BLYP gives TlPtF₃ (Pm3̄m, no. 221) a wavenumber of the lowest-lying optical phonon at the Brillouin zone centre (negative if imaginary) of 28.63 cm-1.
DFT (PBEsol) predicts that TaRu₅CoAl₅ (I4̄m2, no. 119) has a wavenumber of the lowest-lying optical phonon at the Brillouin zone centre (negative if imaginary) of 117.5 cm-1.
SevenNet-l3i5 (machine-learned potential) predicts that GdCuO₂ (P6₃/mmc, no. 194) has a wavenumber of the lowest-lying optical phonon at the Brillouin zone centre (negative if imaginary) of 30.38 cm-1.
PET-MAD-S 1.6+D3(BJ) (machine-learned potential) predicts that ZrTiSnS₆ (R3, no. 146) has a wavenumber of the lowest-lying optical phonon at the Brillouin zone centre (negative if imaginary) of 56.76 cm-1.
PET-MAD-S 1.6 (machine-learned potential) gives Zn₆STeSe₄ (C2/m, no. 12) a wavenumber of the lowest-lying optical phonon at the Brillouin zone centre (negative if imaginary) of -71.07 cm-1.
hybrid DFT (HSE06) gives Hg₂PoTe (P4/mmm, no. 123) a wavenumber of the lowest-lying optical phonon at the Brillouin zone centre (negative if imaginary) of 20.76 cm-1.
SevenNet-0 (machine-learned potential) predicts that Pt₃Rh₂Al (Cmmm, no. 65) has a wavenumber of the lowest-lying optical phonon at the Brillouin zone centre (negative if imaginary) of 34.13 cm-1.
SevenNet-0 (machine-learned potential) predicts that Sr₄Hf₃RuO₁₂ (P4/mmm, no. 123) has a wavenumber of the lowest-lying optical phonon at the Brillouin zone centre (negative if imaginary) of 26.45 cm-1.
PET-OMAD-S (machine-learned potential) predicts that Ca₃Zn₃Hg (Imm2, no. 44) has a wavenumber of the lowest-lying optical phonon at the Brillouin zone centre (negative if imaginary) of 52.61 cm-1.
DFT (PBEsol) predicts that ZnCdSe₄ (P2₁/c, no. 14) has a wavenumber of the lowest-lying optical phonon at the Brillouin zone centre (negative if imaginary) of 37.01 cm-1.
DFT (r2SCAN) gives CuFeBi (P4/nmm) a wavenumber of the lowest-lying optical phonon at the Brillouin zone centre (negative if imaginary) of 65.39 cm-1.
Stillinger-Weber (force field) predicts that Hg₂Zn₃S₅ (R3m, no. 160) has a wavenumber of the lowest-lying optical phonon at the Brillouin zone centre (negative if imaginary) of 33.78 cm-1.
PET-OMat-S (machine-learned potential) gives Cr4NbGa3 (I4/mmm) a wavenumber of the lowest-lying optical phonon at the Brillouin zone centre (negative if imaginary) of 126.9 cm-1.
PET-MAD-S 1.6 (machine-learned potential) predicts that HfTa₃C₂ (C2/m, no. 12) has a wavenumber of the lowest-lying optical phonon at the Brillouin zone centre (negative if imaginary) of 109.6 cm-1.
EAM (force field) predicts that AgCu₅ (P3̄m1, no. 164) has a wavenumber of the lowest-lying optical phonon at the Brillouin zone centre (negative if imaginary) of 37.83 cm-1.
DFT (PBEsol) gives Hg₃ZnSe₂Te₂ (Pmm2, no. 25) a wavenumber of the lowest-lying optical phonon at the Brillouin zone centre (negative if imaginary) of 18.94 cm-1.